When Y3TaPd12 in P4/mmm is calculated with r2SCAN+SOC, the density of electronic states g(E) within roughly 0.4 eV on either side of the Fermi level is 0.262 states/eV per atom.

We ran DFT-r2SCAN on a film with its surfaces parallel to the (100) planes of Ag1 Ca2 In1 (around 10 Å thick, {110} surface in the parent cubic setting, substitutional Ba on the outermost Ca sites) and found that its vacuum work function is 2.5 eV.

We ran HSE06+D3(BJ) on PtNb2S4Se2 in C2/m and found that its mean atomic volume is 19 A^3/atom.

When Hf2ZrC3 in P-3m1 is calculated with DFT-r2SCAN, the density of electronic states g(E) within roughly 0.4 eV on either side of the Fermi level is 0.131 states/eV per atom.

We ran DFT-PBEsol on an As-for-Si substitution (As_Si) (site 1 of 3) in Mn11 Si5 in Pm-3m (1/10 substitution) (remark: doubtful) and found that its density of electronic states g(E) within roughly 0.4 eV on either side of the Fermi level is 0.976 states/eV per atom, its spin polarization near EF is 54.39 %, its net spin magnetic moment per cell is 4.312 μB and its max. atomic spin moment ms is 2.238 μB.

When the (11-20) surface of KScSe2 in R3m (9.8 Å film) is calculated with HSE12s, the calculated minimum direct energy gap is 2.525 eV.

We ran OFR2 on kotulskite (PdTe) in P63/mmc and found that its density of electronic states g(E) within roughly 0.4 eV on either side of the Fermi level is 0.540 states/eV per atom.

We ran DFT-HSE06 on the (001) surface of Bi1 S1 Te1 in C2/m (t_film = 16.9 Å) and found that its calculated band gap Eg is 0.8 eV.

We ran DFT-PBEsol on Ru substituting for Fe in Fe2PtNi in I4/mmm (1 in 16) (remark: doubtful) and found that its net spin magnetic moment per cell is 48.88 μB.

We ran TM on Ga5 In1 P3 Sb3 in P1 and found that its calculated E_LUMO − E_HOMO is 0.059 eV.

We ran r2SCAN+D4 on P substituting for Se in La3Se4 in I-43d (12.5% P) and found that its density of electronic states g(E) within roughly 0.4 eV on either side of the Fermi level is 0.561 states/eV per atom.

We ran r2SCAN+rVV10 on a neutral vacant Y site (Va_Y) (site 1 of 3) in Ga1 Pd4 Y5 in P4/mmm (40-atom simulation cell) and found that its density of electronic states g(E) within roughly 0.4 eV on either side of the Fermi level is 0.551 states/eV per atom.

We ran PBEsol+SOC on a Mo-for-Sr substitution (Mo_Sr) in infinite-layer SrCuO2 (1/8 substitution) (remark: doubtful) and found that its net spin magnetic moment per cell is 1.858 μB.

We ran DFT-r2SCAN on F6 Na2 Th1 in P-31m and found that its a is 5.564 Å and its unit-cell edge length c is 5.202 Å.

We ran SevenNet-l3i5 (machine-learned potential) on neutral antisite Pt on the Sn sublattice (Pt_Sn) in Pt1 Se6 Sn2 in P-31m (27-site supercell, all Δμ = 0 relative to the elemental phases) (remark: doubtful: it includes the strain energy of another functional's geometry) and found that its E_form is -0.3 eV.

When the (100) surface of Al1 Cs1 Te2 in I4/mcm (t_film = 13.4 Å) is calculated with DFT-HSE06, the electron affinity is 2.7 eV.